Calculated properties

compound, case, method, shortest adsorbate–surface Hf–Ru distance [angstrom]
"HfBr4/Ru(0001), clean surface", "non-dissociative adsorption, θ = 0.99 nm⁻²", rev-vdW-DF2, 2.55